Calculated properties

* RuTi (Pm-3m), In_Ru defect, rich limits set by the pure elements or spontaneous vacancies, ignoring other compounds: optB86b-vdW on r²SCAN geometries (remark: not checked against measurements) solution energy (Ru-rich, In from bulk In) 2.22 eV, solution energy (Ti-rich, In from bulk In) 0.70 eV
* tetragonal GeO2, Si_Ge-Ga_Ge complex, charge -1, atom: Ga with 6 O at 1.95 Å, part of the defect: r²SCAN ΔSCF (remark: such values missed their lab check, which had only other elements) core-level Ga 2p binding-energy shift (relative to Ga on Ge's site at charge -1) 0.07 eV, initial-state part of the Ga 2p shift (relative to Ga on Ge's site at charge -1) 0.06 eV, final-state (screening) part of the Ga 2p shift (relative to Ga on Ge's site at charge -1) 0.01 eV
* m-HfO2, Y_Hf-Sn_Hf complex, charge 0, spin 1/2, about C1 symmetry, nucleus: Y with 7 O at 2.15 to 2.39 Å, part of the defect, 4.5 Å from the atom with the most spin: r²SCAN on HSE06 geometries net spin on the atom (in its Voronoi cell) 0.008 electrons
* monoclinic ZrO2 (P21/c), Li_Zr defect, charge -1, atom: Li with 5 O at 1.96 to 2.32 Å, part of the defect: HSE06 ΔSCF on r²SCAN geometries (remark: such values missed their lab check, which had only other elements) core-level Li 1s binding-energy shift (relative to Li on Zr's site at charge -3) 0.40 eV
* zinc blende GaAs, Ga_As-As_Ga complex, charge -1, spin 1/2, about C3v symmetry, nucleus: Ga with 4 As at 2.45 to 2.46 Å, 6.11 Å from the atom with the most spin, mean of 6 alike: PBEsol on HSE06 geometries (remark: this charge is never the stable one) net spin on the atom (in its Voronoi cell) 0.011 electrons
* SnS-type Janus monolayer SiGeTe2 having Si–Te atoms on the top face and Ge–Te atoms on the bottom face, lowest form kept from a search in a 2×2 cell, on the polar form's lattice, space group Pm: r²SCAN+rVV10 (remark: not checked against measurements; the gap closes away from the polar form, so it's sensitive to the k-mesh; the gap closes, so it's sensitive to the k-mesh; only roughly relaxed, and may have returned to the polar or another known form) energy relative to the polar form 0.00 meV per 4-atom cell
* α-cristobalite SiO2(101) surface with 4.9 single silanol groups/nm², reaction In-O-H* + TiCl4 → In-O-TiCl3* + HCl (next cycle's ligand exchange; following O-H* + InMe3 → O-InMe2* + CH4 and then O-InMe2* + H2O → O-InMe(OH)* + CH4 and then O-InMe(OH)* + H2O → O-In(OH)2* + CH4; the grafted In is bonded to one O and one OH of the surface), 1.63 nm² cell: HSE06-D3(BJ)//r²SCAN+rVV10 (remark: r2SCAN+rVV10 missed its lab check on barriers; a lower path may exist; other bonds change too; the starting surface has a lower form) activation barrier (from the adsorbed state) 1.09 eV, transition-state energy (relative to the separated reactants) -0.51 eV, reverse barrier (from the adsorbed products) 0.40 eV
* the reaction Al(N(CH3)2)2I* → Al(N(CH3)2)2* + I* on Al/Cu-terminated η2-CuAl(001) (axes b < c < a): optB88-vdW//rev-vdW-DF2 (remark: the same calculation in rev-vdW-DF2 missed its lab check) activation barrier from the adsorbed reactant 0.70 eV, energy of the transition state relative to the gas-phase reactant -2.74 eV
* clean Si(111) 2×2, adatom/rest-atom reconstructed, Si atom (bonded to 3 C and N) of intact adsorbed SiMe3(NMe2), coverage 0.65 per nm²: HSE06 ΔSCF on r²SCAN+rVV10 geometries (remark: its lab check passed, but had no case like this; the real surface's full reconstruction is left out) core-level Si 2p3/2 binding energy (from the vacuum level of the adsorbate-free surface, calibrated to one measured line) 106.85 eV, core-level Si 2p3/2 binding-energy shift (relative to the substrate's own line) 2.74 eV
* amorphous gallium zinc oxide with an atomic Ga:Zn ratio of 2:1, O atom (bonded to 2 Ga and 2 Zn; 3.06 Å from the defect) at interstitial H (charge -1; as a hydroxyl; nearest metals Ga at 2.4 Å, Zn at 2.7 Å, Ga at 2.7 Å, Ga at 3.0 Å and Zn at 3.1 Å): HSE06 on r²SCAN geometries (remark: such values missed their lab check; a learned potential made the glass; metals trap two of the electrons) quadrupole coupling C_Q of ¹⁷O 3.92 MHz
* MgO (Fm-3m), B_Mg-B_Mg complex, charge +1, spin 1/2, about C2 symmetry, nucleus: O with 6 Mg at 2.01 to 2.13 Å, 4.05 Å from the atom with the most spin, mean of 2 alike: PBEsol on HSE06 geometries (remark: this charge is never the stable one) isotropic ¹⁷O hyperfine coupling a -1.66 MHz, axial ¹⁷O hyperfine coupling b (A∥ = a + 2b) -0.41 MHz, quadrupole coupling eQVzz/h of ¹⁷O -0.26 MHz, net spin on the atom (in its Voronoi cell) 0.002 electrons
* CuPd (Pm-3m), (110) cleavage: r²SCAN (remark: this method missed its lab check; leaves out plastic flow and lattice trapping) Griffith mode-I fracture toughness (lowest over the crack front's directions) 0.66 MPa m^0.5, Griffith mode-I fracture toughness (highest over the crack front's directions) 0.79 MPa m^0.5
* bilayer of GaSe-type GaInSe2 (Se-Ga-In-Se from the bottom) sliding from AbbA BccB to AbbA CaaC stacking, sites lettered from the bottom, anions in capitals: DFT-LDA (remark: not checked against measurements; the LDA lacks long-range dispersion) interlayer binding energy (in AbbA BccB stacking) 9.88 meV/Å²
* reaction Co(iPr-dad)2* → Co(CH3CH(CH3)NCHCNCH(CH3)CH3)(iPr-dad)* + H* on Co/Si-terminated CoSi(100) precovered with 1.9 N(CH3)2 per nm², 1.56 nm² cell, iPr-dad: 1,4-diisopropyl-1,4-diazabutadiene: harmonic transition-state theory on optB88-vdW//rev-vdW-DF2 (remark: the same calculation in rev-vdW-DF2 missed its lab check on clean surfaces' barriers; any barrier to entering the layer is left out; may be too fast, as any rise to the separated fragments isn't counted) log10 of the reaction probability per collision from the gas (300 °C, if the layer doesn't block it) 0.0
* α-Al2O3(0001) (hydroxylated, bridging OH: 15.3 nm⁻²), band of the bend of CH bonded to two C (mixed with the skeletal bend at C bonded to two C and Si; the 8th highest in wavenumber of 9 such; one mode per cell) at the reacting site after the step O-H* + SiPh(OMe)3 → O-SiPh(OMe)2* + MeOH, 1.4 nm² cell: r²SCAN+rVV10 (remark: such values missed their lab check in r2SCAN+rVV10; the product may have lower forms) harmonic wavenumber 762 cm-1
* a free-standing (001) film of 6 cation layers cut from polar orthorhombic (Pca21) Hf0.5Zr0.5O2, polar axis c, Hf and Zr in alternate planes, 1×2 cell, with 2 × (OH⁻ added on the positive face and H⁺ added on the negative face), doped with 2 In for Hf and 1 O vacancy per 53 Å² cell, dopants in the outermost cation layer at the polarization's positive face: r²SCAN+rVV10 (remark: this method missed its lab check; includes a lasting rearrangement of the host; includes a rearrangement of a face with the dopants in the middle) segregation energy from the film's middle (negative if favorable) -0.236 eV per In